Calculated properties

DFT (PBEsol) run on La2Y4Sn3O2 in I4/mmm, tetragonal, neutral yttrium on the tin site (Y_{Sn}) (9-fold site), simulation box of 33 atoms finished: electronic density of states near the Fermi level (within about 0.4 eV) = 0.576 states/eV per atom
DFT (r2SCAN) run on Ir3InAl2 in P4/mmm, tetragonal, substitutional gallium on the indium site (Ga_{In}), 1 in every 4 substituted finished: electronic density of states near the Fermi level (within about 0.4 eV) = 0.229 states/eV per atom
r2SCAN+SOC run on AlB2-type NbB2, substitutional aluminum on the boron site (Al_{B}), 12.5% Al-doped finished: electronic density of states near the Fermi level (within about 0.4 eV) = 0.331 states/eV per atom
r2SCAN+D4 run on CsBC4N4 in I4_1/a, tetragonal, neutral cesium vacancy (V_{Cs}), 40-atom supercell, elemental reference states finished: defect formation enthalpy ΔHf = 7.90 eV
hybrid DFT (HSE06) run on CsCaI3 in R-3c, rhombohedral finished: theoretical maximum gap around the Fermi energy = 4.894 eV, theoretical energy separation between the highest filled and lowest empty states = 4.894 eV
r2SCAN+SOC run on TaNb2WC4(11-20) surface in R3m, rhombohedral, 6.3 Å thick film finished: electron work function = 4.13 eV
DFT (PBEsol) run on CoPt2Ni in Pmm2, orthorhombic finished: E_f = -0.04 eV atom⁻¹
vdW-DF2 run on Hf4GaN2 in P21/m, neutral Ga vacancy, 28-atom cell, from the pure elements (remark: doubtful: it includes the strain energy of another functional's geometry) finished: defect formation enthalpy ΔHf = 0.75 eV
DFT (PBEsol) run on CuAl5 in P-3m1, trigonal, substitutional gold on the copper site (Au_{Cu}), 1 in every 4 substituted finished: substitutional energy = -0.46 eV
LAK run on MgCd4HgS6 in Cm, neutral S vacancy (site 2 of 6), 36-atom cell, from the pure elements (remark: doubtful: it includes the strain energy of another functional's geometry) finished: defect formation enthalpy ΔHf = 3.04 eV
MACE-MPA-0 (machine-learned potential) run on Au7Ag3Sn2 in P2/m, monoclinic, substitutional bismuth on the tin site (Bi_{Sn}), 1 in every 4 substituted (remark: doubtful) finished: substitutional energy = 0.37 eV
DFT (PBEsol) run on TiNbSb in I4mm, tetragonal (remark: without LO-TO splitting) finished: highest optical phonon frequency at Γ = 244 cm^-1
r2SCAN+D3(BJ) run on InGa5Te4S2 in Cm, monoclinic finished: theoretical lowest direct band-gap energy E_dir = 1.288 eV
DFT (PBEsol) run on CsCl-type USb(110) surface, 15.6 Å thick film finished: magnetization M = 1.44 μB/atom
optB88-vdW run on Al4NP3(11-20) surface in R3m, rhombohedral, 5.5 Å thick film finished: ionization energy = 5.51 eV
BEEF-vdW run on Fe2Ni(001) surface in Pnma, orthorhombic, 11.3 Å thick film finished: electronic density of states near the Fermi level (within about 0.2 eV) = 1.013 states/eV per atom, spin polarization around the Fermi energy = -70.56 %, largest local magnetic moment (spin contribution) = 2.943 μB